DFT results

Task: estimate the r²SCAN with semicore states result for an In atom (bonded to 5 O at 2.05 to 2.31 Å) in InGaZnO4 in a low-density amorphous state at 4.75 g/cm³ (pristine structure from quench run 5) (remark: such values missed their lab check, which had only other elements; a learned potential made the glass).
Answer: ¹¹⁵In nuclear quadrupole coupling constant (C_Q) -286 MHz